According to DFT-HSE06, hole carriers in RbTmS2 in R-3m has a 900 K Seebeck coefficient when doped to 1e+18 carriers per cubic centimeter of 708 uV/K, a 900 K Seebeck coefficient when doped to 1e+19 carriers per cubic centimeter of 510 uV/K, a 900 K Seebeck coefficient when doped to 1e+20 carriers per cubic centimeter of 314 uV/K and a 900 K Seebeck coefficient when doped to 1e+21 carriers per cubic centimeter of 141 uV/K. According to r2SCAN + SOC, holes in Sc2OSe2 in C2/m has a 900 K Seebeck coefficient when doped to 1e+18 carriers per cubic centimeter of 667 uV/K, a 900 K Seebeck coefficient when doped to 1e+19 carriers per cubic centimeter of 472 uV/K, a 900 K Seebeck coefficient when doped to 1e+20 carriers per cubic centimeter of 284 uV/K and a 900 K Seebeck coefficient when doped to 1e+21 carriers per cubic centimeter of 131 uV/K. At the HSE06 + SOC level, n-type conduction in anti-Ruddlesden-Popper Sr4P2O shows a 900 K Seebeck coefficient when doped to 1e+18 carriers per cubic centimeter of -507 uV/K, a 900 K Seebeck coefficient when doped to 1e+19 carriers per cubic centimeter of -311 uV/K and a 900 K Seebeck coefficient when doped to 1e+20 carriers per cubic centimeter of -137 uV/K. At the r2SCAN + SOC level, hole carriers in chalcopyrite BeSnAs2 (remark: The undoped crystal's own electrons and holes change the coefficient by 10 μV/K or more up to 10¹⁸ per cm³ at 900 K, and the second set's often at heavier doping and lower temperature too. Those values hang on the gap, and on giving electrons and holes the same relaxation time. r2SCAN usually makes a gap too narrow. HSE06 gives these bands a gap of 1.22 eV) shows a 900 K Seebeck coefficient when doped to 1e+18 carriers per cubic centimeter of 520 uV/K, a 900 K Seebeck coefficient when doped to 1e+19 carriers per cubic centimeter of 412 uV/K, a 900 K Seebeck coefficient when doped to 1e+20 carriers per cubic centimeter of 231 uV/K and a 900 K Seebeck coefficient when doped to 1e+21 carriers per cubic centimeter of 99 uV/K. At the HSE06 + SOC level, hole carriers in K2CdP2O7 in C2/c shows a 900 K Seebeck coefficient when doped to 1e+18 carriers per cubic centimeter of 804 uV/K, a 900 K Seebeck coefficient when doped to 1e+19 carriers per cubic centimeter of 606 uV/K, a 900 K Seebeck coefficient when doped to 1e+20 carriers per cubic centimeter of 409 uV/K and a 900 K Seebeck coefficient when doped to 1e+21 carriers per cubic centimeter of 218 uV/K. At the r2SCAN + SOC level, hole carriers in alpha-beryllium nitride shows a 900 K Seebeck coefficient when doped to 1e+18 carriers per cubic centimeter of 781 uV/K, a 900 K Seebeck coefficient when doped to 1e+19 carriers per cubic centimeter of 583 uV/K, a 900 K Seebeck coefficient when doped to 1e+20 carriers per cubic centimeter of 385 uV/K and a 900 K Seebeck coefficient when doped to 1e+21 carriers per cubic centimeter of 192 uV/K. At the r2SCAN + SOC level, n-type conduction in CuC4ONH7Cl in C2/m shows a 900 K Seebeck coefficient when doped to 1e+18 carriers per cubic centimeter of -768 uV/K, a 900 K Seebeck coefficient when doped to 1e+19 carriers per cubic centimeter of -569 uV/K, a 900 K Seebeck coefficient when doped to 1e+20 carriers per cubic centimeter of -371 uV/K and a 900 K Seebeck coefficient when doped to 1e+21 carriers per cubic centimeter of -170 uV/K. At the r2SCAN + SOC level, hole carriers in fibrous red phosphorus shows a 900 K Seebeck coefficient when doped to 1e+18 carriers per cubic centimeter of 726 uV/K, a 900 K Seebeck coefficient when doped to 1e+19 carriers per cubic centimeter of 528 uV/K, a 900 K Seebeck coefficient when doped to 1e+20 carriers per cubic centimeter of 331 uV/K and a 900 K Seebeck coefficient when doped to 1e+21 carriers per cubic centimeter of 146 uV/K. At the r2SCAN + SOC level, hole carriers in Hg3SiS2F6 in P-3m1 shows a 900 K Seebeck coefficient when doped to 1e+18 carriers per cubic centimeter of 858 uV/K, a 900 K Seebeck coefficient when doped to 1e+19 carriers per cubic centimeter of 660 uV/K, a 900 K Seebeck coefficient when doped to 1e+20 carriers per cubic centimeter of 462 uV/K and a 900 K Seebeck coefficient when doped to 1e+21 carriers per cubic centimeter of 265 uV/K. At the r2SCAN + SOC level, hole carriers in Li2Ta4O11 in R-3c shows a 900 K Seebeck coefficient when doped to 1e+18 carriers per cubic centimeter of 818 uV/K, a 900 K Seebeck coefficient when doped to 1e+19 carriers per cubic centimeter of 620 uV/K, a 900 K Seebeck coefficient when doped to 1e+20 carriers per cubic centimeter of 422 uV/K and a 900 K Seebeck coefficient when doped to 1e+21 carriers per cubic centimeter of 234 uV/K. At the HSE06 + SOC level, hole carriers in indium monosulfide in R-3m shows a 900 K Seebeck coefficient when doped to 1e+18 carriers per cubic centimeter of 610 uV/K, a 900 K Seebeck coefficient when doped to 1e+19 carriers per cubic centimeter of 412 uV/K, a 900 K Seebeck coefficient when doped to 1e+20 carriers per cubic centimeter of 221 uV/K and a 900 K Seebeck coefficient when doped to 1e+21 carriers per cubic centimeter of 72 uV/K. At the HSE06 + SOC level, holes in alpha-Sn in Fd-3m shows a 900 K Seebeck coefficient when doped to 1e+18 carriers per cubic centimeter of -117 uV/K, a 900 K Seebeck coefficient when doped to 1e+19 carriers per cubic centimeter of -82 uV/K and a 900 K Seebeck coefficient when doped to 1e+20 carriers per cubic centimeter of 121 uV/K. At the HSE06 + SOC level, holes in PbZrO3 in P4mm shows a 900 K Seebeck coefficient when doped to 1e+18 carriers per cubic centimeter of 647 uV/K, a 900 K Seebeck coefficient when doped to 1e+19 carriers per cubic centimeter of 449 uV/K, a 900 K Seebeck coefficient when doped to 1e+20 carriers per cubic centimeter of 257 uV/K and a 900 K Seebeck coefficient when doped to 1e+21 carriers per cubic centimeter of 108 uV/K. At the r2SCAN + SOC level, hole carriers in ordered Hf0.5Ti0.5Se2 in P2/m (remark: The undoped crystal's own electrons and holes change the coefficient by 10 μV/K or more up to 10¹⁹ per cm³ at 300 K, up to 10²⁰ at 600 K and up to 10²⁰ at 900 K, and the second set's often at heavier doping and lower temperature too. Those values hang on the overlap, and on giving electrons and holes the same relaxation time. r2SCAN can close a real gap. HSE06 gives these bands a gap of 0.27 eV) shows a 900 K Seebeck coefficient when doped to 1e+18 carriers per cubic centimeter of 16 uV/K, a 900 K Seebeck coefficient when doped to 1e+19 carriers per cubic centimeter of 19 uV/K, a 900 K Seebeck coefficient when doped to 1e+20 carriers per cubic centimeter of 50 uV/K and a 900 K Seebeck coefficient when doped to 1e+21 carriers per cubic centimeter of 79 uV/K. At the r2SCAN + SOC level, n-type conduction in RbZn(HSeO3)2Br in P2/c shows a 900 K Seebeck coefficient when doped to 1e+18 carriers per cubic centimeter of -720 uV/K, a 900 K Seebeck coefficient when doped to 1e+19 carriers per cubic centimeter of -522 uV/K, a 900 K Seebeck coefficient when doped to 1e+20 carriers per cubic centimeter of -328 uV/K and a 900 K Seebeck coefficient when doped to 1e+21 carriers per cubic centimeter of -152 uV/K. At the r2SCAN + SOC level, hole carriers in CaGaSbO5 in C2/c shows a 900 K Seebeck coefficient when doped to 1e+18 carriers per cubic centimeter of 798 uV/K, a 900 K Seebeck coefficient when doped to 1e+19 carriers per cubic centimeter of 600 uV/K, a 900 K Seebeck coefficient when doped to 1e+20 carriers per cubic centimeter of 402 uV/K and a 900 K Seebeck coefficient when doped to 1e+21 carriers per cubic centimeter of 206 uV/K. At the HSE06 + SOC level, n-type conduction in AgSnVO5 in C2/c shows a 900 K Seebeck coefficient when doped to 1e+18 carriers per cubic centimeter of -658 uV/K, a 900 K Seebeck coefficient when doped to 1e+19 carriers per cubic centimeter of -460 uV/K, a 900 K Seebeck coefficient when doped to 1e+20 carriers per cubic centimeter of -266 uV/K and a 900 K Seebeck coefficient when doped to 1e+21 carriers per cubic centimeter of -96 uV/K. According to r2SCAN + SOC, hole carriers in BiMg2InO6 in R3 has a 900 K Seebeck coefficient when doped to 1e+18 carriers per cubic centimeter of 881 uV/K, a 900 K Seebeck coefficient when doped to 1e+19 carriers per cubic centimeter of 683 uV/K, a 900 K Seebeck coefficient when doped to 1e+20 carriers per cubic centimeter of 485 uV/K and a 900 K Seebeck coefficient when doped to 1e+21 carriers per cubic centimeter of 287 uV/K. At the HSE06 + SOC level, holes in ScWN3 in P21/m shows a 900 K Seebeck coefficient when doped to 1e+18 carriers per cubic centimeter of 812 uV/K, a 900 K Seebeck coefficient when doped to 1e+19 carriers per cubic centimeter of 614 uV/K, a 900 K Seebeck coefficient when doped to 1e+20 carriers per cubic centimeter of 416 uV/K and a 900 K Seebeck coefficient when doped to 1e+21 carriers per cubic centimeter of 223 uV/K. At the HSE06 + SOC level, n-type conduction in lithium monoarsenide in P2_1/c shows a 900 K Seebeck coefficient when doped to 1e+18 carriers per cubic centimeter of -519 uV/K, a 900 K Seebeck coefficient when doped to 1e+19 carriers per cubic centimeter of -452 uV/K, a 900 K Seebeck coefficient when doped to 1e+20 carriers per cubic centimeter of -263 uV/K and a 900 K Seebeck coefficient when doped to 1e+21 carriers per cubic centimeter of -113 uV/K. According to HSE06 + SOC, hole carriers in RbMo3Se3 in P6_3/m has a 900 K Seebeck coefficient when doped to 1e+18 carriers per cubic centimeter of -4 uV/K, a 900 K Seebeck coefficient when doped to 1e+19 carriers per cubic centimeter of -4 uV/K and a 900 K Seebeck coefficient when doped to 1e+20 carriers per cubic centimeter of -6 uV/K. At the HSE06 + SOC level, holes in BaGeB2S6 in P1 shows a 900 K Seebeck coefficient when doped to 1e+18 carriers per cubic centimeter of 793 uV/K, a 900 K Seebeck coefficient when doped to 1e+19 carriers per cubic centimeter of 594 uV/K, a 900 K Seebeck coefficient when doped to 1e+20 carriers per cubic centimeter of 396 uV/K and a 900 K Seebeck coefficient when doped to 1e+21 carriers per cubic centimeter of 196 uV/K. At the r2SCAN + SOC level, hole carriers in TlTmS2 in R-3m shows a 900 K Seebeck coefficient when doped to 1e+18 carriers per cubic centimeter of 529 uV/K, a 900 K Seebeck coefficient when doped to 1e+19 carriers per cubic centimeter of 333 uV/K and a 900 K Seebeck coefficient when doped to 1e+20 carriers per cubic centimeter of 155 uV/K. At the r2SCAN + SOC level, n-type conduction in H-type lanthanum disilicate (remark: The electrons are so heavy that they may hop rather than move in bands, which the calculation assumes) shows a 900 K Seebeck coefficient when doped to 1e+18 carriers per cubic centimeter of -930 uV/K, a 900 K Seebeck coefficient when doped to 1e+19 carriers per cubic centimeter of -732 uV/K, a 900 K Seebeck coefficient when doped to 1e+20 carriers per cubic centimeter of -533 uV/K and a 900 K Seebeck coefficient when doped to 1e+21 carriers per cubic centimeter of -334 uV/K. At the HSE06 + SOC level, hole carriers in NbSiAs in P4/nmm shows a 900 K Seebeck coefficient when doped to 1e+18 carriers per cubic centimeter of -16 uV/K, a 900 K Seebeck coefficient when doped to 1e+19 carriers per cubic centimeter of -15 uV/K, a 900 K Seebeck coefficient when doped to 1e+20 carriers per cubic centimeter of -13 uV/K and a 900 K Seebeck coefficient when doped to 1e+21 carriers per cubic centimeter of 10 uV/K. According to r2SCAN + SOC, n-type conduction in CaAl2As2O7 in R32 has a 900 K Seebeck coefficient when doped to 1e+18 carriers per cubic centimeter of -736 uV/K, a 900 K Seebeck coefficient when doped to 1e+19 carriers per cubic centimeter of -537 uV/K, a 900 K Seebeck coefficient when doped to 1e+20 carriers per cubic centimeter of -339 uV/K and a 900 K Seebeck coefficient when doped to 1e+21 carriers per cubic centimeter of -140 uV/K. At the r2SCAN + SOC level, n-type conduction in strontium yttrium tantalate in I4/m shows a 900 K Seebeck coefficient when doped to 1e+18 carriers per cubic centimeter of -744 uV/K, a 900 K Seebeck coefficient when doped to 1e+19 carriers per cubic centimeter of -546 uV/K, a 900 K Seebeck coefficient when doped to 1e+20 carriers per cubic centimeter of -349 uV/K and a 900 K Seebeck coefficient when doped to 1e+21 carriers per cubic centimeter of -161 uV/K. At the r2SCAN + SOC level, n-type conduction in NaCl-type lanthanum arsenide (remark: The undoped crystal's own electrons and holes change the coefficient by 10 μV/K or more up to 10¹⁹ per cm³ at 300 K, up to 10²⁰ at 600 K and up to 10²⁰ at 900 K, and the second set's often at heavier doping and lower temperature too. Those values hang on the overlap, and on giving electrons and holes the same relaxation time. r2SCAN can close a real gap. HSE06 gives these bands no gap) shows a 900 K Seebeck coefficient when doped to 1e+18 carriers per cubic centimeter of -44 uV/K, a 900 K Seebeck coefficient when doped to 1e+19 carriers per cubic centimeter of -53 uV/K, a 900 K Seebeck coefficient when doped to 1e+20 carriers per cubic centimeter of -106 uV/K and a 900 K Seebeck coefficient when doped to 1e+21 carriers per cubic centimeter of -66 uV/K. According to HSE06 + SOC, n-type conduction in LiNbO3-type zinc metastannate has a 900 K Seebeck coefficient when doped to 1e+18 carriers per cubic centimeter of -454 uV/K, a 900 K Seebeck coefficient when doped to 1e+19 carriers per cubic centimeter of -260 uV/K and a 900 K Seebeck coefficient when doped to 1e+20 carriers per cubic centimeter of -99 uV/K. At the r2SCAN + SOC level, n-type conduction in Cd2ZnTe3 in Cc shows a 900 K Seebeck coefficient when doped to 1e+18 carriers per cubic centimeter of -349 uV/K and a 900 K Seebeck coefficient when doped to 1e+19 carriers per cubic centimeter of -170 uV/K. At the r2SCAN + SOC level, hole carriers in silver fluoride in P6_3/mmc (remark: The undoped crystal's own electrons and holes change the coefficient by 10 μV/K or more up to 10¹⁹ per cm³ at 300 K, up to 10²⁰ at 600 K and up to 10²¹ at 900 K, and the second set's often at heavier doping and lower temperature too. Those values, of which some even have their sign reversed, hang on the gap, and on giving electrons and holes the same relaxation time. r2SCAN usually makes a gap too narrow. HSE06 gives these bands a gap of 1.43 eV) shows a 900 K Seebeck coefficient when doped to 1e+18 carriers per cubic centimeter of -87 uV/K, a 900 K Seebeck coefficient when doped to 1e+19 carriers per cubic centimeter of -83 uV/K, a 900 K Seebeck coefficient when doped to 1e+20 carriers per cubic centimeter of -34 uV/K and a 900 K Seebeck coefficient when doped to 1e+21 carriers per cubic centimeter of 229 uV/K. At the HSE06 + SOC level, hole carriers in MgZn2P2 in P-3m1 shows a 900 K Seebeck coefficient when doped to 1e+18 carriers per cubic centimeter of 672 uV/K, a 900 K Seebeck coefficient when doped to 1e+19 carriers per cubic centimeter of 489 uV/K, a 900 K Seebeck coefficient when doped to 1e+20 carriers per cubic centimeter of 293 uV/K and a 900 K Seebeck coefficient when doped to 1e+21 carriers per cubic centimeter of 116 uV/K.